First-principles data

| compound | space group | functional | result |
|---|---|---|---|
| Al12PtLa4 | Im-3m | DFT (r2SCAN) | imaginary dielectric function ε_2 (interband only) at 0.5 eV 80; imaginary dielectric function ε_2 (interband only) at 0.75 eV 49; imaginary dielectric function ε_2 (interband only) at 1 eV 44; imaginary dielectric function ε_2 (interband only) at 1.25 eV 37; imaginary dielectric function ε_2 (interband only) at 1.5 eV 28; imaginary dielectric function ε_2 (interband only) at 2 eV 26 |
| Ca3Ag3Ga | C2/m | DFT (r2SCAN) | Ca 3d partial density of states at the Fermi level per eV per Ca atom 0.51; Ag 4d partial density of states at the Fermi level per eV per Ag atom 0.047; Ga 4s partial density of states at the Fermi level per eV per Ga atom 0.041; Ga 4p partial density of states at the Fermi level per eV per Ga atom 1.19 |